First-principles data

Compound  Space group  System  Functional  Remark  Result
Y_Zr + V_O complex at the (010)-plane 180° domain wall in Pca2₁ orthorhombic ZrO2  -  opposite sign of tetragonal distortion in the two domains, no polar-layer offset, local Pbca structure, defect of charge +1 at fractional coordinates (0, 0, 0) and (0.25, -0.25, -0.25) of the paraelectric parent, 3-coordinated oxygen site, wall area 54 Å² per defect, oxygen crosses the cation plane as the wall moves  r²SCAN+rVV10  not checked against measurements  barrier for the same area of wall without the defect 0.656 eV
gas-phase dissociative ionization e⁻ + PEt3 → PEt2⁺ + C2H5 + 2 e⁻  -  -  CCSD(T)//ωB97X-D3(BJ)  not checked against measurements  thermochemical threshold energy at 0 K 10.49 eV
AlMe2(OiPr) adsorbed on bare Mo(110)  -  coverage 0.89 per nm², reacted: split into AlC4H10O (on Mo) and CH3 (on Mo), 1 Al-C bond opened  r²SCAN+rVV10  this method missed its lab check; counts from the monomer, though the vapour can be largely dimers; other products may be lower  reactive adsorption energy from the gas (negative if exothermic) -3.39 eV
clean RuAl(110) surface  -  Cl atom (in Cl3OW; bonded to W, and to Ru of the surface) of reacted WOCl4 (split into Cl3OW (on Al and Ru) and Cl (on Al and Ru)), adsorbed at a surface density of 1.00 × 10¹⁴ per cm²  r²SCAN+rVV10  other products may be lower  bond length Cl-W 2.34 Å; bond length Cl-Ru (to the surface) 2.45 Å; height above the adsorbate-free surface's top heavy atom 2.6 Å
bare (-111) surface of monoclinic ZrO2  -  etch step *ZrF + HF(g) → *ZrF-F + H (on 1 O) (HF splitting its H-F bond; once the site has reacted with 1 HF), surface unit cell of 1.33 nm²  HSE06-D3(BJ)//r²SCAN+rVV10  not checked against measurements  adsorption energy before reaction (negative if bound) -1.11 eV; reaction energy (from the separated reactants to the product) -1.38 eV
amorphous In-Ga oxide (In:Ga = 3:1)  -  In atom (bonded to 5 O; 3.51 Å from the defect) at interstitial H (charge -1; as H on metal; nearest metals In at 1.8 Å, In at 1.9 Å, Ga at 2.8 Å, Ga at 3.2 Å and In at 3.5 Å)  HSE06 on r²SCAN geometries  such values missed their lab check, which had only other elements; a learned potential made the glass; usually not the lowest form at this charge  quadrupole coupling C_Q of ¹¹⁵In -309 MHz
antipolar o-Hf0.5Zr0.5O2 (Pbca) with Ce substituted at 6.25% of the cation sites  -  film constrained in plane to the (111) net of the polar phase, biaxially strained by +2%, own lowest-energy orientation, alloy modeled by one Hf15Zr15Ce2O64 SQS  r2SCAN meta-GGA  not checked against measurements  energy relative to the polar Pca21 film -1.9 meV per formula unit
bixbyite In2O3  -  diffusion of interstitial F, path: the lowest for long-range travel, charge -1  r2SCAN meta-GGA  not checked against measurements  migration barrier 1.77 eV; migration volume (positive if pressure raises the barrier) 1.4 Å³; slope of the migration barrier with tensile biaxial strain in the (001) plane (minimum over orientations) -58 meV/%; slope of the migration barrier with tensile biaxial strain in the (001) plane (maximum over orientations) 53 meV/%; slope of the migration barrier with tensile strain under uniaxial stress along [110] (minimum over orientations) -57 meV/%; slope of the migration barrier with tensile strain under uniaxial stress along [110] (maximum over orientations) 30 meV/%
rutile-type TiO2 with 1 La and 1 Sb substituted on the Ti sublattice per 8-formula-unit cell  -  most stable configuration found, fully relaxed cell, C2 symmetry, parent rutile axes a ≤ b, monodomain response at 0 K and fixed strain  GGA-PBEsol  the same calculation in r2SCAN+rVV10 missed its lab check; the rutile cell is partly reconstructed; functionals give different forms of the rutile cell; the cell is polar, so this may be a frozen ferroelectric's response; undoped rutile TiO2 comes out much too soft  mean static permittivity 36.7; static permittivity along a 29.7; static permittivity along b 29.7; static permittivity along c 50.8
amorphous multicomponent oxide with In, Ga and Zn cations in a mole ratio of 1:1:2  -  Ga atom (bonded to 4 O; 3.47 Å from the defect) at an O vacancy (charge 0; the missing O was bonded to 2 In and 2 Zn; nearest metals Zn at 1.7 Å, In at 1.7 Å, In at 2.3 Å, Zn at 3.0 Å and Ga at 3.5 Å)  HSE06 on r²SCAN geometries  such values missed their lab check; a learned potential made the glass; the structure isn't a minimum in HSE06  quadrupole coupling C_Q of ⁷¹Ga 18.3 MHz
adsorbed CNH2 on Ni/Si-terminated NiSi(111)  -  -  rev-vdW-DF2  this method missed its lab check  formation energy (against CH4(g), NH3(g) and H2(g)) 1.34 eV
wurtzite ZnO  P63mc, #186  pair made of H at an interstitial site and a N dopant on an O site, charge +1, spin 1/2, about Cs symmetry, nucleus: N with 1 H at 1.03 Å and 3 Zn at 1.98 to 2.30 Å, part of the defect and with the most spin  r²SCAN on HSE06 geometries  -  net spin on the atom (in its Voronoi cell) 0.622 electrons